Compound	Space group	System	Method	Result
Ir3UB2	No. 191	+1% strain applied along the [0001] axis	r2SCAN meta-GGA	N(E) within ~0.2 eV of E_F 0.455 states/eV per atom; near-E_F spin polarization 49.47 %; largest local spin magnetic moment μ_spin 2.097 μ_B; strain energy per atom 1.127 meV atom⁻¹; uniaxial stress (+ tensile, − compressive) 3.003 GPa
Cd2PdY3	No. 123	-	PET-OMat-S (machine-learned potential)	lowest ω_opt(Γ) (< 0 if imaginary) 58.92 cm^-1
Pt5IrWTa	No. 38	-	HSE06 hybrid DFT	V/N 15.2 Å³ per atom
CrNi3S4	P-43m	-	PBEsol+SOC	net magnetic moment μ 0.08 μB/atom